Compound, System, Functional, Remark, C 1s XPS binding energy referred to the vacuum level of the surface before adsorption and calibrated to a single measured peak [eV]
α-quartz SiO2(0001) with 9.7 geminal silanols per nm², "C atom (bonded to 3 H and Al; one of 3 alike) of intact adsorbed AlMe3, coverage 0.70 per nm²", HSE06 ΔSCF on r²SCAN+rVV10 geometries, "its lab check passed, but had no case like this", 288.32